{"formula": "Si(110), with one H on each top Si atom", "case": "etch step (*Si)(*SiH)2SiH + I(g) → (*Si)(*SiH)2Si• + HI(g) (I• taking H), 1.25 nm² cell", "xc": "r2SCAN+rVV10", "dipole moment change Δμz per cell (z pointing out of the surface, after minus before the step, any volatile product removed) [e Å]": -0.01}
{"formula": "(2×1) Ge(100) with one hydrogen atom chemisorbed on each atom of the surface dimers", "case": "etch step (*Ge)2(*GeH)Ge(OH) + HF(g) → (*Ge)(*GeH)GeF(OH) + *GeH (HF breaking the Ge-Ge back bond), 1.28 nm² cell", "xc": "r2SCAN+rVV10", "difference in outward supercell dipole between the transition state and the starting surface (TS minus surface) [e Å]": -0.09, "net charge on the reacting F atom at the transition state from Hirshfeld population analysis [e]": -0.15, "net charge on the reacting H atom at the transition state from Hirshfeld population analysis [e]": 0.05, "shift in the cell's outward dipole moment in the adsorbed-product state, referenced to the surface before the step [e Å]": -0.13}
{"formula": "Cl-terminated Si0.5Ge0.5(100)-(2×1) with one Cl per dimer atom", "case": "etch step (*Ge)2GeCl2 + HCl(g) → (*Ge)GeCl3 + *GeH (HCl breaking the Ge-Ge back bond; once the site has reacted with 1 HCl), at the Ge that starts bonded to Cl at 2.17, Cl at 2.18, Ge at 2.45 and Ge at 2.46 Å, whose 2.46 Å bond breaks, 1.22 nm² cell", "xc": "r2SCAN+rVV10", "remark": "includes the strain of a crowded layer; one random arrangement of the alloy", "difference in outward supercell dipole between the transition state and the starting surface (TS minus surface) [e Å]": 0.13, "net charge on the reacting Cl atom at the transition state from Hirshfeld population analysis [e]": 0.04, "net charge on the reacting H atom at the transition state from Hirshfeld population analysis [e]": 0.03, "shift in the cell's outward dipole moment in the adsorbed-product state, referenced to the surface before the step [e Å]": -0.01}